| crystal | case | functional | remark | intensity-weighted band centre (harmonic) [cm⁻¹] |
|---|---|---|---|---|
| low-cristobalite SiO2(101) (single-silanol coverage: 4.9 nm⁻²) | band of the skeletal bend at CH bonded to two C and Ru (mixed with the antisymmetric Ru-C stretch of CH bonded to two C and Ru; the lower in wavenumber of 2 such; 2 modes per cell) at the reacting site before the step O-Ru(C5H5)* + HCOOH → O-Ru(O2CH)* + CpH (earlier: RuCp2 binds at O-H and loses Cp as CpH), cell area 1.6 nm² | rev-vdW-DF2 | such values missed their lab check in r2SCAN+rVV10 | 561 |